Calculations on the (010) TiW2 surface [Cmmm] (thickness t = 6.7 Å) with DFT-PBE yield an average distance from each atom to its closest neighbor of 2.705 Å, a film thickness measured between the outermost atomic centers of 4.421 Å and a minimum interatomic distance of 2.689 Å.
Calculations on the (010) TaNb2N3 surface [Cm] (thickness t = 8.8 Å) with DFT-PBEsol yield an average distance from each atom to its closest neighbor of 2.138 Å, a film thickness measured between the outermost atomic centers of 7.186 Å and a minimum interatomic distance of 2.026 Å.